Crystal  Symmetry  Case  Theory  Remark  Result
Mo(110), with half a layer of O in threefold hollows (2×1)  -  C atom (bonded to H, O and 2 C) of intact adsorbed AlMe2(OiPr), coverage 0.89 per nm²  r²SCAN ΔSCF on r²SCAN+rVV10 geometries  its lab check passed, but had no case like this; at best metastable, as a reacted form is lower  C 1s core-level binding energy (CLBE, Fermi-level reference, aligned to one measured peak) 286.12 eV
gaseous SO  -  name: sulfur monoxide  ωB97X-D3(BJ)  -  Hirshfeld atomic charge of S 0.20 e; Hirshfeld atomic charge of O -0.20 e; unpaired spin population on sulfur from Hirshfeld analysis 1.30; unpaired spin population on oxygen from Hirshfeld analysis 0.70
gaseous Fe(CO)4(OH2)  -  name: aquatetracarbonyliron  PBE0-D3(BJ)//ωB97X-D3(BJ)  not checked against measurements; the double hybrid and the other functionals disagree  vertical ionisation energy (VIE) 7.63 eV; adiabatic IE 6.74 eV; electron affinity (vertical) 0.83 eV; adiabatic electron affinity (AEA) with the anion as a loose complex of fragments 2.20 eV
short-circuited metal-ferroelectric-metal capacitor of P4mm BaTiO3(001) with SrO-terminated SrRuO3(001) as the metal  -  17-cation-layer film, TiO2 termination, SrRuO3 (cubic perovskite) strained to the film lattice, abrupt monodomain model  r²SCAN+rVV10  this method missed its lab check; includes any change in the interface's bonding  change in electron Schottky barrier height on polarization reversal (P away from minus toward the electrode) 0.71 eV; change in electron Schottky barrier height on polarization reversal, scaled to a thick film (P away from minus toward the electrode) 1.21 eV; effective screening length λ_eff 0.156 Å
(001) SnF4  -  reaction Sn* + 4 F* + HI(g) → Sn vacancy + SnF3I(g) + HF(g) at a top Sn atom (originally bonded to 6 F), 1.65 nm² surface cell  ωB97M-V//r²SCAN+rVV10  r2SCAN+rVV10 missed its lab check on which materials etch  overall reaction energy per atom removed 3.54 eV
am-InGaZnO4  -  O atom (bonded to 1 In, 1 Ga and 1 Zn; 2.93 Å from the defect) at interstitial H (charge -1; as a hydroxyl; nearest metals Zn at 2.6 Å, Zn at 2.7 Å, In at 2.7 Å, Ga at 3.1 Å and Ga at 3.3 Å)  r²SCAN  such values missed their lab check; a learned potential made the glass; metals trap two of the electrons, and in HSE06 such forms are almost never as stable as charge +1; includes a lasting rearrangement of the glass  ¹⁷O NMR quadrupolar coupling parameter C_Q 4.40 MHz; asymmetry parameter η of the electric field gradient tensor 0.76
hydroxylated (0001) surface of α-Al2O3 with a bridging OH density of 15.3 nm⁻²  -  reaction O-H* + O-SiH3* → (O)2SiH2* + H2 (later ligand exchange; following O-H* + SiH3(NiPr2) → O-SiH3* + HNiPr2; the grafted Si is bonded to one O of the surface), 1.37 nm² surface cell  r²SCAN+rVV10  not checked against measurements  E_rxn to fully separated products -0.26 eV; ΔE_rxn (adsorbed products, before desorption) -0.33 eV; energy of desorption of the gaseous product 0.08 eV
NiSi2  Fm-3m  free-standing 1.02 nm diameter [110] nanowire, 24 atoms per repeat, as Ni8Si16, 300 K, current along the wire  RPBE on rescaled r²SCAN geometries  not checked against measurements  ballistic conductance 6.01 G₀; G_ballistic/A 0.549 ×10¹⁵ S/m²; ballistic conductance per unit area relative to bulk 0.922; electrical conductivity normalized to the bulk value for the same constant relaxation time 0.931
amorphous SiO2 surface bearing 4.1 OH per square nanometer  -  etch step (*O)3SiF + PF5(g) → (*O)2SiF2 + *OPF4 (PF5 breaking the Si-O back bond), Si site with initial bond lengths Si-F 1.56 Å and Si-O 1.61, 1.62, 1.63 Å, breaking the 1.61 Å bond, 1.45 nm² cell  RPBE//r²SCAN+rVV10  r2SCAN+rVV10 missed its lab check on barriers; one patch of a glass that a learned potential made; one site of one small amorphous model; the surface is metastable, as it has a lower form  activation energy Ea with respect to the adsorbed reactant state 1.60 eV; TS energy relative to isolated reactants 1.64 eV; energy barrier for the reverse reaction 0.74 eV; largest energy rise from any state to a later one on the reaction profile (overall barrier) 1.64 eV
YSi  #63  yttrium–silicon divacancy  r²SCAN + transition-state theory with r²SCAN vibrations  this method missed its lab check on diffusion in compounds; a lower path may exist; uses lower magnetic states in which it wasn't relaxed  log10 of the defect diffusion coefficient along the b axis in cm²/s at 300 °C -17.1
dissociation of CH3OH* into CH3* and OH* on Mo/N-terminated β-Mo2N(001)  -  -  harmonic transition-state theory on rev-vdW-DF2  this method missed its lab check on barriers  log10 of the forward rate constant in s⁻¹ at 200 °C 0.4; log10 of the forward rate constant in s⁻¹ at 300 °C 2.6; log10 of the forward rate constant in s⁻¹ at 400 °C 4.2; log10 of the reverse rate constant in s⁻¹ at 300 °C, per site at unit coverages -6.7; log10 of the reaction probability per gas-surface collision at 300 °C -5.5
amorphous Si3N4 surface with 4.3 NH2 nm⁻² and 4.3 NH nm⁻²  -  reaction N-H* + SiH3(NSi2H6) → N-SiH2(NSi2H6)* + H2, 1.16 nm² supercell  rev-vdW-DF2//r²SCAN+rVV10  r2SCAN+rVV10 missed its lab check on barriers; a lower path may exist; an unconfirmed saddle; its edge-sharing tetrahedra may be unusually reactive; one patch of a glass that a learned potential made; the slab has a lower form  reaction barrier from the adsorbed state 0.97 eV; ETS relative to the separated reactants 0.34 eV